Computed values

With RPBE, we obtain for interstitial B at the coincidence interface of Al-terminated θ-CuAl2(001) with Ti(0001) (A = 1.08 nm² per solute, coincidence lattice of 3:15 surface meshes, azimuthal rotation 15°, Ti strained by 0.1% and -3.6%) (remark: not checked against measurements; an idealized interface, with no sites tried inside the Ti; the partner has distorted; may depend strongly on the coverage; the interface was relaxed in a higher electronic state) a segregation energy from an interstitial site in bulk CuAl2 (negative if bound) (most stable site) of -2.07 eV.